Simulation summary

1. HCN adsorbed on Al/Ni-terminated NiAl(110): RPBE//rev-vdW-DF2 (remark: the same calculation in rev-vdW-DF2 missed its lab check on binding energies) adsorption free energy in the harmonic approximation at 200 °C and 10 Pa 0.81 eV, adsorption free energy in the harmonic approximation at 300 °C and 10 Pa 1.07 eV, adsorption free energy in the harmonic approximation at 400 °C and 10 Pa 1.32 eV
2. RuAl (space group Pm-3m), free-standing 1.04 nm thick (100) film, 7 atomic layers, both faces Al-terminated, with 5.6 F atoms/nm² adsorbed in an ordered layer on the top face: r²SCAN optimized spacing between layers 1 and 2, counted from the top surface 1.353 Å, optimized spacing between layers 2 and 3, counted from the top surface 1.527 Å, optimized spacing between layers 3 and 4, counted from the top surface 1.493 Å
3. (101)-oriented alpha-cristobalite SiO2 with 4.9 surface NH2 sites per nm², band of the rock of CH3 bonded to N (mixed with the rock of CH3 bonded to C; the higher in wavenumber of 2 such; 2 modes per cell) at the reacting site after the step N-H* + Hf(NEtMe)4 → N-Hf(NEtMe)3* + HNEtMe, 1.6 nm² per periodic cell: r²SCAN+rVV10 (remark: not checked against measurements; one of several forms of this termination; the product may have lower forms) IR band intensity per simulation cell (electric field along the surface normal) 2.1 km/mol
4. layer of Al adatoms on the (10-15) surface of Ru, slab cell with a surface area of 1.35 nm²: RPBE//rev-vdW-DF2 (remark: not checked against measurements) adsorbate formation energy averaged over the layer, 0.7 nm⁻², taking Al(s) as the zero of energy for Al -1.61 eV, adsorbate formation energy averaged over the layer, 3.0 nm⁻², taking Al(s) as the zero of energy for Al -1.64 eV, adsorbate formation energy averaged over the layer, 5.9 nm⁻², taking Al(s) as the zero of energy for Al -1.63 eV, adsorbate formation energy averaged over the layer, 11.8 nm⁻², taking Al(s) as the zero of energy for Al -1.37 eV, adsorbate formation energy averaged over the layer, 14.8 nm⁻², taking Al(s) as the zero of energy for Al -1.13 eV, adsorbate formation energy averaged over the layer, 17.7 nm⁻², taking Al(s) as the zero of energy for Al -0.93 eV
5. amorphous In-Ga-Zn-O (In:Ga:Zn = 1:4:1), O atom (of a hydroxyl; neighbours Ga at 1.90 Å (which has 5 O), Ga at 2.00 Å (6 O); H at 0.963 Å; 0.96 Å from the defect) at interstitial H (charge -1; as a hydroxyl; nearest metals Ga at 2.4 Å, Ga at 2.4 Å, Ga at 2.5 Å, In at 2.7 Å and In at 2.9 Å): HSE06 on r²SCAN geometries (remark: such values missed their lab check; a learned potential made the glass; metals trap two of the electrons, and in HSE06 such forms are almost never as stable as charge +1; includes a lasting rearrangement of the glass; the sign means little, as η is near 1) ¹⁷O C_Q 7.70 MHz, electric-field-gradient (EFG) asymmetry η 0.79
6. Ge-doped tetragonal ZrO2 (P42/nmc) with 6.25% of the cation sites substituted, εxx = εyy = +2% referred to the polar phase's (001) plane, this phase's own lowest-energy orientation, one SQS realization, Zr30Ge2O64: HSE06 on r²SCAN+rVV10 geometries (remark: not checked against measurements; the tetragonal cell is distorted, and is tetragonal only on average) offset of the highest occupied level from that of the polar Pca2_1 film, aligned at the anions -0.07 eV, conduction band minimum relative to that of the polar Pca21 film (aligned at the anions) 0.16 eV
7. a-Al2O3/a-InGaZnO4 stack, Al atom (bonded to 6 O at 1.85 to 2.04 Å; 2.5 Å into the amorphous Al2O3 from the interface) in a stack: PBEsol ΔSCF on HSE06 geometries (remark: atoms' shifts narrowly missed their lab check; one small model of the interface; the frozen core made Al's shifts 12% off in test molecules) Al 2p CLS vs. mean BE inside a-Al2O3 -0.18 eV, initial-state component of the aluminum 2p chemical shift from the mean peak position inside the amorphous Al2O3 -0.04 eV, core-hole screening contribution to the Al 2p shift with respect to the average line in the interior of the amorphous Al2O3 -0.14 eV
8. gas-phase ion-pair formation e⁻ + AlMe(NEt2) → Al(NEt2)⁺ + CH3⁻ + e⁻: B2GP-PLYP-D3(BJ)//ωB97X-D3(BJ) (remark: not checked against measurements) thermodynamic threshold energy at 0 K 9.26 eV
9. clean W(110), reaction MoCl5 → MoCl4* + Cl*, in-plane cell area 1.13 nm²: RPBE//r²SCAN+rVV10 (remark: r2SCAN+rVV10 missed its lab check on barriers; a lower, reacted state exists) activation energy Ea referenced to the adsorbed state 0.07 eV
10. 2H-aluminum nitride, C_N–V_N complex, most stable configuration of each charge state: r²SCAN (remark: its two charges lie on unlike sites or axes; not checked against measurements) charge-state transition level (2+/1+) referenced to the VBM 0.75 eV, pressure dependence of the (+2/+1) level above EV, d(ET − EV)/dP -34 meV/GPa, pressure coefficient of the depth of the (+2/+1) charge transition level below the conduction band edge 76 meV/GPa
11. adsorbed HF on Si-terminated TaSi2(10-12): r²SCAN+rVV10//rev-vdW-DF2 (remark: the same calculation in rev-vdW-DF2 missed its lab check) adsorption energy ΔE_ads (exothermic negative) -0.23 eV
12. H-containing amorphous SiOCN (11 at.% H, simulated as Si40O40N18C10H14), one triplet O2 molecule, most stable site in a single supercell, center 3.26 Å from the nearest unperturbed host atom, shortest guest–host distance d(O–H) = 2.99 Å: PBE0-D3(BJ) on r²SCAN+rVV10 geometries (remark: not checked against measurements; the glass is a bond-switching model; the search can miss sites where the gas takes an electron or reacts) binding energy of the dissolved species in the host (free gas as zero, negative if bound) -0.26 eV
13. amorphous InGaZnO4, O atom (bonded to 2 In, 1 Ga and 1 Zn; 3.07 Å from the defect) at interstitial H (charge -1; as H on metal; nearest metals Ga at 1.6 Å, Zn at 1.8 Å, Zn at 2.9 Å, Ga at 3.1 Å and Zn at 3.5 Å): HSE06 on r²SCAN geometries (remark: such values missed their lab check; a learned potential made the glass; usually not the lowest form at this charge; includes a lasting rearrangement of the glass) ¹⁷O C_Q -3.26 MHz
14. gas-phase reaction Li(NEt2) → Li + NEt2: r²SCAN-D4//PBE0-D3(BJ) (remark: not checked against measurements) reaction enthalpy for bond cleavage at 298 K 225.2 kJ/mol
15. NbRh3 (space group Pm-3m), r2SCAN structure: LAK + Boltzmann transport with a constant relaxation time (remark: the same calculation in r2SCAN missed its lab check on Hall coefficients for a constant mean free path) weak-field ordinary Hall coefficient at 295 K 2.92 ×10⁻¹⁰ m³/C
16. 4H-SiC (P63mc) with a substitutional In concentration of 1.0×10²¹/cm³ (2.08% of Si lattice sites), neutral dopants periodically arranged on hexagonal sites (4 C neighbors, symmetry 3m), undoped lattice constants from r2SCAN, SOC omitted: LAK on r²SCAN geometries (remark: not checked against measurements; another form is close in energy, and other methods may prefer it) EV − EF (undoped host with the same number of holes in jellium) 0.165 eV
17. the reaction CH3CH* + O* → CH2CH* + OH* on Rh(111): rev-vdW-DF2 (remark: not checked against measurements) reaction energy with each species adsorbed separately 0.21 eV
18. Pd2Si (space group P-62m), N trapped at a vacancy of Pd, the lowest of the inequivalent Pd sites, N next to 2 Si: RPBE on rescaled r²SCAN geometries (remark: not checked against measurements) binding energy of interstitial nitrogen to the vacancy excluding ZPE (positive for attraction) 0.51 eV, trapping energy of interstitial nitrogen at the vacancy (positive if trapping is favourable, including r2SCAN zero-point energy) 0.49 eV
19. monoclinic HfO2 (-111) surface after fluorination (18.3 × 10¹⁴ F atoms/cm²), surface F atom (bonded to 2 Hf; 0.4 Å below the adsorbate-free surface's top heavy atom; one of 2 alike) beside intact adsorbed SiMe3Cl, adsorbate coverage of 0.76 per nm²: HSE06 ΔSCF on r²SCAN+rVV10 geometries (remark: its lab check passed, but had no case like this; the surface is metastable, as it has a lower form; a bond of the surface opens) F 1s binding energy (referenced to the vacuum level of the adsorbate-free surface, calibrated to one measured line) 692.17 eV
20. otherwise adsorbate-free Si(001)(2×1), band of the Si-H stretch of SiH bonded to three Si (one mode per cell) at the reacting site before the step H* + H* → H2(g) (at neighbouring atoms of two dimers in one row (Si-H and Ge-H)), 2.4 nm² per periodic cell: GGA-PBEsol harmonic wavenumber 2098 cm^-1
21. the gas-phase dissociation GaMe2(OiPr)⁺ → GaMe(OiPr) + CH3⁺: ωB97M-V//ωB97X-D3(BJ) (remark: not checked against measurements) energy of dissociation at 0 K 4.34 eV
22. bare Pt(111), O atom (in CO; bonded to C) of the adsorbed product of the step Mo(CO)6 → Mo(CO)5* + CO*, coverage 0.94 per nm²: r²SCAN+rVV10 (remark: the program warned about the relaxation's electronic state; the product may have lower forms) d_O-C 1.18 Å, vertical position with respect to the top non-H surface atom prior to adsorption 2.6 Å
23. La/W co-doped tetragonal ZrO2 (P42/nmc) with 6.25% La and 3.12% W on the cation sites, zero stress, one Zr29La2WO64 special quasirandom structure (SQS): r²SCAN+rVV10 effective coordination number of La 7.8, average first-shell bond length of La 2.415 Å, effective coordination number of Zr 6.6, average first-shell bond length of Zr 2.153 Å, effective coordination number of W 4.4, average first-shell bond length of W 1.840 Å
24. amorphous In-Zn mixed oxide with a molar In-to-Zn ratio of 1:1, O atom (bonded to 2 In and 2 Zn at 2.01 to 2.19 Å), melt-quench model no. 3, without defects: HSE06 on r²SCAN geometries (remark: such values missed their lab check; a learned potential made the glass) ¹⁷O C_Q -0.75 MHz